tetragonal ZrAsS (110) (space group P4/nmm)
functional: r2SCAN+rVV10
γ_surf: 0.7 J/m2

monoclinic PtSc3Ge3 (20-1) (space group C2/m)
functional: r²SCAN
γ_surf: 1.1 J/m2